Simulation summary

Task: estimate the SCAN result for a Ga-on-Al substitution (Ga_{Al}) (next to 6 Al and 6 Ta) in trigonal Al2 C4 Ta3 Ti3 in P3m1 (1 of 8 replaced) (remark: doubtful: it includes the strain energy of another functional's geometry).
Answer: energy of substitution 0.1 eV

Q: What does GGA-PBE give for a Sn-on-In substitution (Sn_{In}) (site 1 of 2) in trigonal Ga1 In2 Sb3 in P3m1 (1 of 8 replaced) (remark: doubtful: it includes the strain energy of another functional's geometry)?
A: The energy of substitution is 0.5 eV.